Ge₂ClF₃ [P2₁2₁2₁] by r2SCAN+rVV10 -> average volume per atom 18 Å³ per atom
Th₃Ni₄O₄ [I4/mmm] by r²SCAN -> average volume per atom 15 Å³ per atom
Sn₁₂Sr₄GeO₁₅ [P3] by HSE06 -> average volume per atom 20 Å³ per atom
Li4Mn2TiSnO8 [P4122] by r2SCAN+U -> average volume per atom 10 Å³ per atom